Simulation summary

Q: What does DFT (r2SCAN) give for Na4AlHfSi2O8(PO4) (space group Cc)?
A: The electronic contribution to the dielectric constant from r2SCAN is 2.69.

Task: estimate the DFT (r2SCAN) result for Mn₅Ni (space group Amm2).
Answer: shear modulus 58 GPa and Young modulus 144 GPa

Task: estimate the DFT (r2SCAN) result for BaSb₂Sn (space group P4/nmm).
Answer: mass density 5.79 g cm⁻³, formation energy with respect to competing phases 220 meV/atom, cohesive energy of the solid 3.05 eV atom⁻¹ and electronic density of states at the Fermi level N(E_F) 0.39 per eV per atom

Task: estimate the hybrid DFT (HSE06) result for GePb₃Te₄ (space group Pm3̄m).
Answer: theoretical band gap E_g 0.59 eV

Q: What does DFT (r2SCAN) give for the V(N)⁰ defect in CuN₄Ti₆ (space group Cmcm)?
A: The change in net spin moment caused by a single vacancy is 0.00 μB.

Q: What does DFT (r2SCAN) give for a (101̄2)-oriented AlC₃Ta₄ surface (space group P6₃/mmc)?
A: The electron work function is 3.80 eV.

Task: estimate the DFT (r2SCAN) result for La₄Mg (space group I4/mmm).
Answer: ΔH_f -0.07 eV atom⁻¹

Q: What does DFT (r2SCAN) give for a (001)-oriented CuGe₂Zr₂ surface (space group C2/m)?
A: The electron work function is 4.67 eV.

Task: estimate the r2SCAN+rVV10 result for anti-bixbyite Mg₃P₂ (spin-paired calculation).
Answer: mass density 2.08 g cm⁻³ and cohesive energy of the solid 3.32 eV atom⁻¹
When Mg3P2 (anti-Mn2O3 type, Ia-3) is measured, the density is 2.06 g/cm³ (298 K).

Q: What does DFT (r2SCAN) give for Y16Hf15MoO56 (space group R-3m)?
A: The ΔH_f is -3.77 eV atom⁻¹.

Task: estimate the DFT (r2SCAN) result for a (100)-oriented La₆NPt₂ surface (space group P2₁/c).
Answer: surface energy γ 0.77 J m⁻²

Task: estimate the DFT (r2SCAN) result for Ag₂HgS₃SeSi (space group Pc).
Answer: theoretical band gap E_g 1.25 eV